DFT results

compound  space group  method  result
β-MgMoO4  C2/m  r2SCAN  stiffness coefficient c44 16.1 GPa; stiffness coefficient c55 33.7 GPa; stiffness coefficient c66 51.3 GPa; stiffness coefficient c15 -13.1 GPa; stiffness coefficient c25 -6.3 GPa; stiffness coefficient c35 -17.0 GPa
Cs3LaSm2S6  C2/m  r2SCAN+rVV10 shifted to the HSE06 gap  index of refraction at 589 nm for light polarized perpendicular to the ab-plane 2.21; n_b(589 nm) 2.30; refractive index along the a axis at 589 nm 2.30
rhombohedral VRh3Na4S8  No. 166  r2SCAN  electron DOS mass m_de 3.1 m_e; 300 K effective density of conduction-band states N_C 1.4e+20 cm⁻³; energy separation to the next conduction band of the same spin 0.40 eV; hole effective mass 5.2 m_e; density-of-states mass m_d* for holes 7.9 m_e; effective density of states in the valence band at 300 K 5.5e+20 cm⁻³
tetragonal IrLiSb  No. 129  r2SCAN  intraband plasma frequency 4.13 eV; rms band velocity at the Fermi level 5.04 ×10⁵ m/s; ρλ 15.5 ×10⁻¹⁶ Ω m²; smallest intraband plasma frequency 3.19 eV; highest plasma frequency ω_p in any direction 4.53 eV; resistivity–mean free path product along the best axis 13.3 ×10⁻¹⁶ Ω m²
CrPHS  R3m  r2SCAN+rVV10 shifted to the HSE06 gap  theoretical absorption edge offset above E_g 0.00 eV; direct optical absorption onset E_onset at 10 μm⁻¹ 1.22 eV; α at 589 nm (direct transitions only) 19 per μm; ideal solar cell efficiency for a 0.5 μm thick absorber with direct absorption only 33.3 %
CoPt3  Pmm2  r2SCAN  real part of the dielectric constant at a wavelength of 633 nm -15; ε″(633 nm) 26
orthorhombic NiFeZr6  No. 38  r2SCAN  magnetic moment 0.00 μB per atom
tetragonal AgCu3Ca2As4  No. 115  r2SCAN  electron occupation of the 4p subshell per arsenic atom 4.2; As 4p-band center vs. E_F (occupied states) -3.48 eV